We ran TASK on an O vacancy near the amorphous Al2O3/β-Ga2O3(-201) interface (3.4 Å into the amorphous Al2O3 from interface 1, at a site bonded to 3 Al) (remark: one site in one model; a metastable level in HSE06; the same calculation in HSE06 missed its lab check) and found that its Fermi-level position of the +1/0 charge-state crossover above the β-Ga2O3 VBM is 3.30 eV.